Crystal  Symmetry  Method  Remark  Result
triclinic PaFe2CdO6  P1, No. 1  r²SCAN+U  -  Fe–O nearest-neighbor distance 1.98 Å; Pa–O nearest-neighbor distance 2.15 Å; Cd–O nearest-neighbor distance 2.23 Å
Cs2LiNbS4  P-1  r²SCAN+rVV10  -  stiffness matrix element C24 0.8 GPa; stiffness matrix element C25 0.5 GPa; stiffness matrix element C26 -0.4 GPa; stiffness matrix element C34 -1.3 GPa; stiffness matrix element C35 4.3 GPa; stiffness matrix element C36 0.0 GPa
monoclinic TiAgRbTe3  P2_1/m, No. 11  r²SCAN+rVV10  -  EFG tensor eigenvalue V_zz for Rb -2.03 ×10²¹ V/m²; η of the EFG at Rb 0.46; Rb quadrupolar coupling constant C_Q (absolute value) 6.54 MHz; position of the highest-frequency peak in the rubidium NQR spectrum 3.38 MHz; EFG tensor eigenvalue V_zz for Ag 0.64 ×10²¹ V/m²; η of the EFG at Ag 0.62
tetragonal Ni14WNb  P4/mmm, No. 123  DFT (r2SCAN)  -  Nb 4d partial density of states at the Fermi level per eV per Nb atom 0.28; W 5d partial density of states at the Fermi level per eV per W atom 0.44; Ni 3d partial density of states at the Fermi level per eV per Ni atom 0.97
rhombohedral RhLa2Te  R-3m, No. 166  r²SCAN+rVV10  -  La 5d partial density of states at the Fermi level per eV per La atom 0.84; La 4f partial density of states at the Fermi level per eV per La atom 0.076; Rh 4d partial density of states at the Fermi level per eV per Rh atom 0.086; Te 5s partial density of states at the Fermi level per eV per Te atom 0.011; Te 5p partial density of states at the Fermi level per eV per Te atom 0.16
ScHf2Te4  C2/m  r²SCAN+rVV10  -  theoretical band gap E_g 0.00 eV
Ag2SiTe3  Cc  r²SCAN+rVV10  -  mean energy of the filled tellurium 5p states measured from the valence band edge -2.94 eV
ScZrRu  C2/m  DFT (r2SCAN)  -  absorption cross section per unit volume of a small sphere in water from 400 to 700 nm 13 μm²/μm³; absorption cross section per unit volume of a small sphere in water from 700 to 1350 nm 4.8 μm²/μm³
monoclinic Zr6K2O13  C2/m, No. 12  DFT (r2SCAN)  -  energy offset between the first and second valence bands 0.00 eV
LaAgSnSe3  P21/m  r²SCAN+rVV10  -  theoretical direct band gap 1.56 eV; theoretical E_g (with SOC) 1.35 eV
trigonal PdZnCdF6  P-31c, No. 163  DFT (r2SCAN)  -  volume 13.4 Å³/atom
monoclinic Ni8BAs2  C2/m, No. 12  DFT (r2SCAN)  -  plasma frequency 3.68 eV; root-mean-square Fermi velocity 3.47 ×10⁵ m/s; ρ_0λ product 13.5 ×10⁻¹⁶ Ω m²; minimum plasma frequency 2.91 eV; highest plasma frequency ω_p in any direction 4.64 eV; product of resistivity and electron mean free path along the most favourable axis 9.11 ×10⁻¹⁶ Ω m²
tetragonal Pt2NdGe2  I4/mmm, No. 139  DFT (r2SCAN)  -  imaginary dielectric function ε_2 (interband only) at 0.5 eV 50; imaginary dielectric function ε_2 (interband only) at 0.75 eV 42; imaginary dielectric function ε_2 (interband only) at 1 eV 27; imaginary dielectric function ε_2 (interband only) at 1.25 eV 17; imaginary dielectric function ε_2 (interband only) at 1.5 eV 15; imaginary dielectric function ε_2 (interband only) at 2 eV 8.3
triclinic C11H10N4  P-1, No. 2  r²SCAN+rVV10  -  average volume of carbon atoms by Bader partitioning 9.9 Å3; average volume of hydrogen atoms by Bader partitioning 6.2 Å3; average volume of nitrogen atoms by Bader partitioning 13.1 Å3
orthorhombic Zn2Pd3Si  Cmmm, No. 65  DFT (r2SCAN)  -  theoretical band gap E_g 0.00 eV
orthorhombic MoCsO2Cl3  Imma, No. 74  r²SCAN+rVV10  -  E_form -1.80 eV per atom
monoclinic OsK5O6  C2/m, No. 12  r²SCAN shifted to the HSE06 gap  -  n (E ∥ b, λ = 589 nm) 1.43; refractive index at 589 nm for light polarized at 17° to a 1.88; refractive index at 38° from [001] at a wavelength of 589 nm 2.20
hexagonal GaAgMg  P-6m2, No. 187  DFT (r2SCAN)  -  volume 18.0 Å³/atom
cubic Cr2ZnTe4  Fd-3m, No. 227  r²SCAN+rVV10  -  Zn 3d electron count per atom (filled states) 10; occupied Zn 3d band center relative to the Fermi level -7.69 eV; Cr 3d electron count per atom (filled states) 4.8; occupied Cr 3d band center relative to the Fermi level -2.54 eV; Te 5s electron count per atom (filled states) 1.8; occupied Te 5s band center relative to the Fermi level -11.56 eV
SrRu2IrGa4  R-3m  DFT (r2SCAN)  metallic, and in good metals electrons carry most of the heat  K/μ 1.92; longitudinal acoustic velocity 4.50 km s⁻¹; shear-wave speed c_s 2.49 km s⁻¹; average sound velocity 2.78 km s⁻¹; Θ_D 317 K; glass limit of κ_lat 0.77 W/mK
TaNb14Sn  P4/mmm  DFT (r2SCAN)  -  stiffness matrix element C11 247 GPa; stiffness matrix element C12 135 GPa; stiffness matrix element C13 133 GPa; stiffness matrix element C33 250 GPa; stiffness matrix element C44 27.9 GPa; stiffness matrix element C66 34.7 GPa
cubic SnFe4V  F-43m, No. 216  DFT (r2SCAN)  -  DOS at E_F with SOC 0.52 per eV per atom
tetragonal SnAu2Pd6  P4_2/mnm, No. 136  DFT (r2SCAN)  -  E_form -0.25 eV per atom
LiTl2RuCl6  P-3m1  r²SCAN+rVV10  -  average volume of lithium atoms by Bader partitioning 3.3 Å3; average volume of thallium atoms by Bader partitioning 30.4 Å3; average volume of ruthenium atoms by Bader partitioning 13.1 Å3; average volume of chlorine atoms by Bader partitioning 26.7 Å3